DFT results

crystal	space group	case	method	remark	work function [eV]	measured
Hf-Fe-Cu compound Hf$_2$FeCu	P4/mmm, tetragonal	(110) surface, film thickness 8.8 Å	LDA	-	4.26	-
Sc5CO5	C2/m	(100) surface, 9.4 Å film	AM05	-	1.75	-
Mg$_2$Ge (magnesium germanide)	P$\bar{6}$2m, hexagonal	(10$\bar{1}$0) surface, film thickness 18.5 Å	r²SCAN	-	3.65	-
In$_5$GaTeSe$_5$	-	neutral missing In atom (site 3 of 5) in a sheet, 36-atom host supercell	HSE06	doubtful	5.95	-
strontium magnesium tin silicide SrMg$_2$SnSi	I4mm, tetragonal	(100) surface, film thickness 6.9 Å	LDA	-	3.37	-
Ta-Co compound Ta$_8$Co	I4/mmm, tetragonal	(110) surface, film thickness 13.5 Å	PBEsol	-	4.88	-
Ag-Cu-In compound Ag$_2$Cu$_3$In	Cm, monoclinic	(010) surface, film thickness 7.6 Å	LDA	-	4.57	-
cuprite (cuprous oxide)	-	(311) surface, film thickness 7.6 Å	PBEsol	-	5.38	Cu2O (cuprite, Pn-3m): work function 5.2 eV
indium tin antimonide InSnSb	R3m, rhombohedral	(11$\bar{2}$0) surface, film thickness 6.3 Å	LDA	doubtful	4.27	-
half-Heusler YbPdBi	-	(110) surface, film thickness 4.7 Å	PBEsol	-	3.58	-
hafnium zirconium carbide HfZr$_4$C$_4$	I4/m, tetragonal	(100) surface, film thickness 11.1 Å	r2SCAN+SOC	-	3.14	-
SiP$_2$ (silicon diphosphide)	-	Se-on-P substitution (site 2 of 4) in a sheet, 1 out of 32	N12	doubtful	3.98	-
VCoAs	Pnma	(001) surface, 6.8 Å film	LDA	-	4.20	-
ScNb2B6	P6/mmm	(10-10) surface, 4.6 Å film	LDA	-	4.82	-
titanium chromium nitride TiCrN	P4/nmm, tetragonal	(100) surface, film thickness 4.4 Å	HSE06	doubtful: this k-mesh is coarse for a metal	3.45	-
Ti$_2$BN	Cmcm, orthorhombic	(001) surface, film thickness 6.0 Å	PBEsol	-	3.47	-
YCoGa	P-62m	(10-10) surface, 6.0 Å film	SOGGA	-	3.19	-
gold silver antimonide Au$_2$Ag$_6$Sb	-	(010)-oriented film, ca. 13 Å thick, in the ordered crystal's own setting	HSE06	-	4.03	-
Nb-Au compound Nb$_4$Au	C2/m, monoclinic	(001) surface, film thickness 21.7 Å	HSE06	-	3.60	-
silver copper antimonide AgCuSb	I4/mmm, tetragonal	(001) surface, film thickness 12.6 Å	LDA	-	4.43	-
Pd-Ni-Ag-In compound Pd$_2$Ni$_2$AgIn$_5$	P3m1, trigonal	(11$\bar{2}$0) surface, film thickness 4.4 Å	PBEsol	-	4.42	-
OsTlOCl$_4$	-	As-on-O substitution in a sheet, 1 out of 4	MVS	-	6.75	-
MgNb2Ir3	P4/mmm	(101) surface, 11.3 Å film	PBEsol	-	4.22	-
CeNbO4	I41/a	(001) surface, 5.6 Å film	PBEsol	-	3.46	-